With transition-state theory on rev-vdW-DF2//r2SCAN+rVV10, we obtain for the reaction O-H* + AlMe2(OiPr) → O-AlMe(OiPr)* + CH4 (AlMe2(OiPr) = isopropoxodimethylaluminium) at a full inhibitor layer of acetic acid (bound by AcOH + OH* → C2H3O2* + H2O; 3.4 per nm²), less one molecule per cell, on OH-terminated amorphous SiO2 (4.1 OH nm⁻²) (1.45 nm² supercell, gas pressure 10 Pa) (remark: not checked against measurements; one patch of a glass that a learned potential made; the slab has a lower form; with estimated vibrations) a log10(r_net / s⁻¹) per site at 150 °C, competing reactions neglected of 1.7, a log10(r_net / s⁻¹) per site at 250 °C, competing reactions neglected of 0.9 and a log10(r_net / s⁻¹) per site at 350 °C, competing reactions neglected of 0.4.